PBEsol on HSE06 geometries predicts that B on Si's site next to interstitial Fe in diamond cubic Si [Fd-3m] (charge +1, spin 2, about Cs symmetry, nucleus: Fe with 1 B at 2.17 Å and 9 Si at 2.44 to 2.87 Å, part of the defect and with the most spin) (remark: transition-metal guests' couplings missed their lab check; the orbital term is left out, and may be large) has an A_iso(⁵⁷Fe) of -8.70 MHz and an anisotropic ⁵⁷Fe hyperfine coupling constant b (A∥ = a + 2b) of 1.08 MHz. DD-r2SCAN predicts that interstitial Si in 4H-SiC [P63mc] (net spin 1 μB at charge -1 and 0 μB at charge -2) (remark: one charge is never the lowest (negative U); the carrier changes its orbital on the way; such barriers missed their lab check, and real ones can be far lower) has a classical barrier to electron trapping by the defect in charge state -1, from configuration-coordinate curves of 0.00 eV and a nonradiative electron capture barrier in the Marcus approximation, charge state -1 before capture of 0.00 eV. ωB97M-V//ωB97X-D3(BJ) gives the gas-phase dissociation IrCp(SMe2)⁺ → IrCp + Me2S⁺ (remark: not checked against measurements) a fragmentation energy at 0 K of 4.80 eV. transition-state theory on rev-vdW-DF2//r2SCAN+rVV10 (no better than guessing on published processes) predicts that the initial uptake of (2,4-dimethylpentadienyl)(ethylcyclopentadienyl)ruthenium with no inhibitor on bare Ru(0001) surface relative to the AlN(0001) surface with NH2 on three quarters of its outermost Al atoms and NH3 on the remainder (precursor pressure at the surface 10 Pa) (remark: this method missed its lab check on sticking probabilities; first steps on ideal surfaces, not a film's selectivity; this approach missed its lab check on selectivity; uptake on AlN may be too high; uptake on Ru(0001) may be too high) has a log10(R_Ru(0001)/R_AlN) for uptake at 150 °C of 29.5, a log10(R_Ru(0001)/R_AlN) for uptake at 250 °C of 24.9 and a log10(R_Ru(0001)/R_AlN) for uptake at 350 °C of 21.7. rev-vdW-DF2 predicts that Ti(N(CH3)2)2(HCl)N adsorbed on N/Ti-terminated TiN(100) (remark: some starts fell apart, so it may be short-lived) has a Ti–Cl bond distance in the adsorbate of 2.84 angstrom and a Cl–H bond distance in the adsorbate of 1.30 angstrom. PBE0-D3(BJ) predicts that the gas-phase reaction SbCl3(NHMe2) → SbCl3 + HNMe2 (remark: not checked against measurements) has a BDE_298 of 60.4 kJ/mol and a reaction entropy at 298 K and 1 bar of 157 J/(mol K). B2GP-PLYP-D3(BJ)//ωB97X-D3(BJ) predicts that gaseous FeCpMe(CO) (name: carbonyl(cyclopentadienyl)(methyl)iron) (remark: the singlet is spin-contaminated, so the true gap is probably about twice this) has a relative electronic energy of the singlet (triplet = 0) of 0.54 eV. HSE06//r2SCAN+rVV10 gives the removal of one surface atom as SiBr(g) on Si0.5Ge0.5(100)(2×1) with one H per dimer atom, after H-to-Br exchange of 3.3 H/nm² (cell area 1.23 nm²) (remark: not checked against measurements; an upper bound; one random arrangement of the alloy) a ΔE_removal at the most favorable site found, with any ligands drawn from the surface of 5.52 eV. RPBE//rev-vdW-DF2 gives the *Si(CH3)3(OC(CH3)(CHC(CH3)(O))) → *acac + *Si(CH3)3 step on iridium (111) (acac: acetylacetonate) (remark: the reactant is unbound in this method, so this means little) a transition-state energy relative to the adsorbed reactant of 1.39 eV. PBE0-D3(BJ)//ωB97X-D3(BJ) gives the gas-phase dissociation InMe2(acac) → InMe(acac) + CH3 (acac: acetylacetonato) (remark: not checked against measurements) a bond dissociation energy at 0 K of 2.72 eV. HSE06 predicts that interstitial hydrogen near the interface between amorphous SiO2 and amorphous InGaZnO4 in model 2 (d = 0.4 Å from interface 2 into a-SiO2, bonding: 1 O (q = +1), 1 Zn (q = -1)) (remark: one site in one model; one charge is only metastable; the H stays a proton, with its electrons on the stack's own atoms; its depth differs with its charge; this method missed its lab check; includes rebonding) has a vertical defect level above the valence band edge of amorphous InGaZnO4, charge state 0 to +1 of 1.79 eV, a relaxation energy after the vertical transition from charge 0 to +1 of 2.91 eV and an offset ΔQ of the potential energy minima in the configuration coordinate diagram, +1/0 of 16.7 amu^½ Å. HSE06 gives a missing O atom in hafnon (hafnium silicate) (total magnetic moment 1 μB for q = +1 and 0 μB for q = 0) (remark: one charge is never the lowest (negative U)) a generalized coordinate change ΔQ, charge states +1/0 of 3.27 amu^½ Å and a largest atomic displacement between the +1 and 0 charge states of 0.25 angstrom. harmonic transition-state theory on RPBE//rev-vdW-DF2 gives cleavage of phosphorus from surface-bound PCH3, with CH3 and P both staying adsorbed, on θ-CuAl2(001) terminated by aluminum a log10 of the rate constant of the forward reaction in s⁻¹ at 200 °C of 0.1, a log10 of the rate constant of the forward reaction in s⁻¹ at 300 °C of 2.4, a log10 of the rate constant of the forward reaction in s⁻¹ at 400 °C of 3.9 and a log10 of the reverse rate coefficient in s⁻¹ per surface site at 300 °C, for unit coverages of the reacting species of -2.6. scalar-relativistic ωB97M-V predicts that the lithium–fluorine neutral-atom pair in isolation (classical trajectories on the repulsive branch of the lowest potential curve found, at the stated c.m. energy) (remark: not checked against measurements) has a diffusion cross section at 100 eV of 0.959 Å², a diffusion cross section at 300 eV of 0.392 Å², a diffusion cross section at 1000 eV of 0.135 Å² and a diffusion cross section at 3000 eV of 0.0403 Å². optB88-vdW on rev-vdW-DF2 geometries predicts that an ordered monolayer of the thiol C11H25NS (R-SH → RS* + ½ H2, R = 11-aminoundecyl) on clean Au(111) (remark: not checked against measurements; without the metal adatoms that real thiolates bind; without the herringbone reconstruction; a small difference, which magnifies errors) has an energy change per molecule added on taking the packing density from 3.92 to 4.58 per nm² (negative if energy is released) of -2.2 eV and an energy change per molecule added on taking the packing density from 4.58 to 5.49 per nm² (negative if energy is released) of -1.2 eV. r2SCAN-D4//ωB97X-D3(BJ) gives the gas-phase DEA channel BCl3(NH3) + e⁻ → BCl3⁻ + NH3 (remark: not checked against measurements) a 0 K thermochemical limit for the reaction of 0.30 eV.